The (010) surface plane of monoclinic Hg2MgTe3 in Cc, No. 9 (13.7-Å-thick slab) was studied in PBEsol, where its electron affinity equals 4.27 eV.
The (010) surface plane of monoclinic Cl2HgO2Pb2 in C2/m, No. 12 (3.9-Å-thick slab) was studied in PBEsol, where its electron affinity equals 3.18 eV.
Within WC, the (001) surface plane of tetragonal indium(III) arsenide in P42/mnm, No. 136 (8.6-Å-thick slab) is found to have an electron affinity of 4.40 eV. Experiment gives InAs (phase not stated) an electron affinity of 4.9 eV (vacuum-cleaved surface).
Within LDA, a nanosheet of monoclinic Pt3S8Sn in P2/m, No. 10 (layer count 3) is found to have an electron affinity of 5.06 eV.
Within HISS, a slab cut parallel to the (11-20) plane of BGa4P4Sb (slab thickness of about 8 Å, indexed in the ordered cell, P atoms nearest the surface replaced with N) is found to have an electron affinity of 3.91 eV.
The (10-10) surface plane of trigonal potassium chromium disulfide in P-3m1, No. 164 (9.3-Å-thick slab) was studied in SCAN+rVV10, where its electron affinity equals 3.33 eV.
The (100) surface plane of monoclinic AgBr2I in C2/m, No. 12 (7.4-Å-thick slab) was studied in r²SCAN+D4, where its electron affinity equals 4.89 eV.
Within LDA, the (100) surface plane of orthorhombic ordered AgTe0.5S0.5 in Cmc21, No. 36 (6.7-Å-thick slab) is found to have an electron affinity of 4.32 eV.
Within TPSS, the (100) surface plane of monoclinic BaSn2Te3 in C2/c, No. 15 (14.0-Å-thick slab) is found to have an electron affinity of 4.31 eV.
The (11-20) surface of CaZrP2 in R3m (5.7 Å film) was studied in SOGGA, where its electron affinity equals 3.85 eV.
Within HSE06, the (100) surface plane of tetragonal Cl3FrTl2 in I4/mmm, No. 139 (4.7-Å-thick slab) is found to have an electron affinity of 1.50 eV.
Within HISS, a nanosheet of trigonal Cl7Nb3Te in P-3m1, No. 164 (1-layer) (remark: doubtful) is found to have an electron affinity of 4.28 eV.
The (010) surface plane of monoclinic Mg3N4SnSr in Cm, No. 8 (6.9-Å-thick slab) was studied in PBEsol, where its electron affinity equals 3.72 eV.
The (11-20) surface plane of trigonal CaMg5P4 in P-3m1, No. 164 (8.4-Å-thick slab) was studied in r2SCAN, where its electron affinity equals 2.77 eV.
The (110) surface of Bi3InTe6 in Cmc21 (9.6 Å film) was studied in PBEsol, where its electron affinity equals 4.91 eV.
Within MS0, the (001) surface plane of monoclinic Cl2I4Rb2Zr in C2/m, No. 12 (6.4-Å-thick slab) is found to have an electron affinity of 3.71 eV.
Within mTASK, a nanosheet of orthorhombic MoS3SeW in Pmc21, No. 26 (layer count 2) (remark: doubtful) is found to have an electron affinity of 4.28 eV.
The (100) surface of AgZnAsO4 in I-4 (12.4 Å film) was studied in r2SCAN, where its electron affinity equals 5.27 eV.
Within sX-LDA, the (11-20) surface of GeHfO3 in R3m (5.8 Å film) is found to have an electron affinity of 2.67 eV.
Within HSE06, the (11-20) surface of Rb2LiRhH6 in P-3m1 (11.8 Å film) is found to have an electron affinity of 1.46 eV.
Within HSE06, a slab cut parallel to the (001) plane of strontium nitride fluoride (≈13 Å thick, F → Br substitution at the outermost F sites) is found to have an electron affinity of 2.18 eV.
Within PBEsol+D3, a nanosheet of AlGa3In4S6Se2 (remark: doubtful) is found to have an electron affinity of 4.12 eV.
The (11-20) surface plane of NiAs-type magnesium selenide (11.5-Å-thick slab) was studied in BEEF-vdW, where its electron affinity equals 4.01 eV.
Within HSE06, the (11-20) surface plane of rhombohedral Mg2Pb2S5Sn in R3m, No. 160 (7.9-Å-thick slab) (remark: doubtful: the cells may differ in a second way, such as a distortion that only some of them made, so their differences needn't come from the stated change) is found to have an electron affinity of 2.89 eV.
Within PBEsol, a Pt-on-Ni substitution in a sheet of F6NiSn2 (site fraction 1/4) is found to have an electron affinity of 4.90 eV.
The (10-10) surface plane of trigonal Br6LiRb2Rh in P-3m1, No. 164 (18.9-Å-thick slab) was studied in TM, where its electron affinity equals 3.54 eV.
The (110) surface plane of monoclinic barium bismuth oxyborate in C2/m, No. 12 (9.5-Å-thick slab) was studied in HSE03, where its electron affinity equals 2.37 eV.
Within r2SCAN, the (001) surface plane of orthorhombic AsCdNa in Pnma, No. 62 (12.0-Å-thick slab) is found to have an electron affinity of 3.01 eV.
Within HSE12, the (010) surface plane of monoclinic BiIn3Se6 in P21/m, No. 11 (4.1-Å-thick slab) is found to have an electron affinity of 3.85 eV.
Within HSE06, a nanosheet of As2STe2 is found to have an electron affinity of 5.10 eV.
Within HSE06, the (100) surface plane of tetragonal ordered Mg0.4Cd0.6S in I-4m2, No. 119 (6.1-Å-thick slab) is found to have an electron affinity of 3.41 eV.
Within r2SCAN, a (010) film of Ge3O4 (about 12 Å thick) is found to have an electron affinity of 4.02 eV.